According to DFT-r2SCAN, Y4Pd3 [R-3m] has a reflectance (450 nm) of 37 %, a reflectance (550 nm) of 48 %, a reflectance (633 nm) of 52 % and a reflectance (650 nm) of 54 %. According to DFT-r2SCAN, LuTl3 [Pm-3m, cubic] has a reflectance (450 nm) of 66 %, a reflectance (550 nm) of 75 %, a reflectance (633 nm) of 80 % and a reflectance (650 nm) of 80 %. According to DFT-r2SCAN, B2 PdZn [Pm-3m] has a reflectance (450 nm) of 48 %, a reflectance (550 nm) of 49 %, a reflectance (633 nm) of 62 % and a reflectance (650 nm) of 65 %. At the DFT-r2SCAN level, NpFeRh2 [P4/mmm, tetragonal] shows a reflectance (450 nm) of 49 %, a reflectance (550 nm) of 53 %, a reflectance (633 nm) of 52 % and a reflectance (650 nm) of 51 %.